Calculated properties

When a parallel-stacked BN bilayer with the top-layer anions directly above the bottom-layer cations (-4% in-plane biaxial strain, sites labeled bottom to top, uppercase for anions and lowercase for cations) is calculated with HSE06 on r2SCAN+rVV10 geometries (remark: not checked against measurements; the conduction edge is a shallow state that may depend on the vacuum's width), the CBM at Γ vs. vacuum (top surface) is -0.733 eV, the fraction of the CBM probability density in layer 1 from the bottom is 44 % and the fraction of the CBM probability density in layer 2 from the bottom is 56 %.